With HSE06, we obtain for the complex formed by In at a substitutional site and S at a substitutional site in Si (silicon) (charge 0, spin 1/2, about C3v symmetry, nucleus: Si with 3 Si at 2.34 to 2.35 Å and 1 S at 2.39 Å, with the most spin, mean of 3 alike) (remark: probably depends on the cell's size; the isotropic part lacks core polarization) an isotropic ²⁹Si hyperfine coupling a of -37.8 MHz and an axial ²⁹Si hyperfine coupling b (A∥ = a + 2b) of -12.2 MHz. Calculations on the complex formed by a Si-on-C antisite defect and O in an interstitial position in 4H-silicon carbide (4H polytype, charge +1, spin 1/2, on the quasi-cubic site of C, about C1 symmetry, nucleus: Si with 1 O at 1.65 Å and 3 C at 1.85 to 1.86 Å, 2.79 Å from the atom with the most spin) with DD-PBE0 on HSE06 geometries (remark: this charge is never the stable one; the isotropic part lacks core polarization) yield an isotropic ²⁹Si hyperfine coupling a of -47.4 MHz and an axial ²⁹Si hyperfine coupling b (A∥ = a + 2b) of -5.68 MHz.